Calculated properties

1. CoO8Pt3 in R-3m: r2SCAN+rVV10 and HSE06 high-frequency dielectric constant 7.34, ε_0 − ε_∞ 2.92, index of refraction (n) 2.71, n_max − n_min 1.298, normal-incidence reflectance below the band gap 0.212, electronic dipole polarizability 22.1 Å³ per formula unit